V₄GaC₂ in Cmcm, No. 63, indium-for-gallium substitution, 1 out of 6 / DFT (r2SCAN) / mean density of states in a window of roughly ±0.4 eV centred on EF 0.614 states/eV per atom
Ta₂Co₃Si in P6₃/mmc, No. 194 / DFT (r2SCAN) / mean density of states in a window of roughly ±0.4 eV centred on EF 0.929 states/eV per atom
TiW₂NbSe₈ in P-6m2, No. 187, antimony-for-tungsten substitution, 1 out of 8 / GFN1-xTB (tight binding) (remark: doubtful: the cells may differ in a second way, such as a distortion that only some of them made, so their differences needn't come from the stated change) / mean density of states in a window of roughly ±0.4 eV centred on EF 0.662 states/eV per atom
ordered Mg₀.₄Cd₀.₂Zn₀.₄Se in Imm2, No. 44, (100) surface, 6.2 Å thick / r²SCAN+D3(BJ) (remark: doubtful: it includes the strain energy of another functional's geometry) / surface energy γ 0.6 J/m^2
Y₂Pt₃CuGe₄ in P-4m2, No. 115, neutral yttrium-on-platinum antisite (5-fold site), 30-atom simulation cell / DFT (r2SCAN) / average outward displacement of the defect's nearest neighbors 0.246 Å / maximum atomic displacement in the host lattice 0.796 Å
Rb2YScS4 in P-3m1, (11-20) surface, 5.9 Å film / DFT (PBEsol) / surface energy γ 0.7 J/m^2
ScPtPdIn in F-43m, No. 216 / hybrid DFT (HSE06) / computed VBM–CBM gap 0.0 eV
Sc3PdAg3O8 in C2/m, neutral Sc vacancy (site 2 of 2), 30-atom cell, from the pure elements / DFT (LDA) (remark: doubtful: it includes the strain energy of another functional's geometry) / formation energy 13.0 eV
Cu₉Zn₂Ge in P4/mmm, No. 123, aluminum-for-zinc substitution, 1 out of 8 / hybrid DFT (HSE06) / mean density of states in a window of roughly ±0.4 eV centred on EF 0.215 states/eV per atom
ordered Hg₀.₅Zn₀.₅S in Pna2₁, No. 33, (010) surface, 4.0 Å thick / DFT (PBEsol) / surface energy γ 0.3 J/m^2
NiGaF₆ in R-3, No. 148, (10-10) surface, 7.1 Å thick / hybrid DFT (HSE06) / maximum spin magnetic moment on a single atom 2.187 μ_B
ordered Ba₁.₅Sr₀.₅SnO₄ in Cm, No. 8 / PBE0 (remark: doubtful: it includes the strain energy of another functional's geometry) / mixing enthalpy with respect to Cmce Sr₂SnO₄ and Cmce Ba₂SnO₄ 9.480 meV atom⁻¹
IrPd₃ in I4/mmm, No. 139, neutral palladium-on-iridium antisite, 32-atom simulation cell / BEEF-vdW / mean density of states in a window of roughly ±0.4 eV centred on EF 1.490 states/eV per atom
ordered GaP₀.₅As₀.₅ in P1, No. 1, neutral arsenic self-interstitial, relative to the pure elements, supercell of 32 atoms / r²SCAN+D4 / formation energy 4.1 eV
V₄GaC₃ in P6₃/mmc, No. 194 / SevenNet-l3i5 (machine-learned potential) / Hill shear modulus 80.90 GPa / Hill-averaged Young's modulus 217.5 GPa / elastic stiffness c11 349.9 GPa / elastic stiffness c12 170.6 GPa / elastic stiffness c13 185.1 GPa / elastic stiffness c33 314.2 GPa
Ba₄GeP in P4/mmm, No. 123, carbon-for-phosphorus substitution, 1 out of 4 / DFT (LDA) / mean density of states in a window of roughly ±0.4 eV centred on EF 0.636 states/eV per atom
Hf₂Pt in Fd-3m, No. 227, zirconium-for-hafnium substitution (14-fold site), 1 out of 16 / DFT (r2SCAN) / lattice parameter a 12.46 Å / mean distance between the dopant and its 2 nearest neighbours 2.737 Å / per-atom volume change ΔV/V0 0.230 %
YRh₄NiGa₂ in P4/mmm, No. 123 / DFT (r2SCAN) / mean density of states in a window of roughly ±0.4 eV centred on EF 0.455 states/eV per atom / spin polarization near the Fermi level -42.96 % / maximum spin magnetic moment on a single atom 1.008 μ_B
Co₂ZnSn₄ in R-3m, No. 166, neutral zinc-on-cobalt antisite, relative to the pure elements, supercell of 28 atoms / DFT (r2SCAN) / formation energy 0.3 eV
MnFe2Ge, (110) film, about 8 Å thick, with Ru for the outermost Fe / hybrid DFT (HSE06) (remark: doubtful) / E_vac − EF 4.6 eV
Mg₂Ir₂Si in P4/mbm, No. 127, (100) surface, 6.1 Å thick / hybrid DFT (HSE06) / mean density of states in a window of roughly ±0.2 eV centred on EF 0.405 states/eV per atom
Ag3BiSe4 in I-42m, Na substituting for Ag (site 1 of 2), 1 in 12 / DFT (r2SCAN) / mean density of states in a window of roughly ±0.4 eV centred on EF 0.529 states/eV per atom
Y₈Pt₃PSe₄ in R-3m, No. 166, neutral yttrium-site vacancy (next to 3 Pt and 3 Se), 32-atom simulation cell / DFT (PBEsol) / mean density of states in a window of roughly ±0.4 eV centred on EF 0.582 states/eV per atom
laurionite-type HPbOI, (010) surface, 8.3 Å thick / DFT (PBEsol) / valence band maximum below the vacuum level 5.3 eV
Ta₅V₂C₇ in R-3m, No. 166, tungsten-for-tantalum substitution (site 3 of 3), doped with 6.67% tungsten / hybrid DFT (HSE06) / mean density of states in a window of roughly ±0.4 eV centred on EF 0.298 states/eV per atom
ScZr₂Zn₃ in P4/mmm, No. 123 / DFT (PBEsol) (remark: without LO-TO splitting) / highest Γ-point phonon frequency 213 cm⁻¹
Pt₅Cu in C2/m, No. 12, (110) surface, 10.7 Å thick / WC / mean density of states in a window of roughly ±0.2 eV centred on EF 1.331 states/eV per atom
HfRu₃C in Pm-3m, No. 221, tantalum-for-hafnium substitution, 1 out of 8 / DFT (r2SCAN) / lattice parameter a 4.055 Å / mean distance between the dopant and its 12 nearest neighbours 2.825 Å / per-atom volume change ΔV/V0 -0.333 %
B₂PSb in R3m, No. 160, (11-20) surface, 10.4 Å thick / vdW-DF-cx / valence band maximum below the vacuum level 4.7 eV
W3MoS2Te6 in Pmm2, neutral S vacancy, 24-atom cell, from the pure elements / hybrid DFT (HSE06) (remark: doubtful: it includes the strain energy of another functional's geometry) / formation energy 3.7 eV
InGaZnO4 in R3m, Rh substituting for Zn, 1 in 7 / PET-OMat-S (machine-learned potential) / energy of substitution 3.9 eV
PbCO₂Cl in C2/m, No. 12, (110) surface, 16.6 Å thick / HSE12s / computed VBM–CBM gap 4.6 eV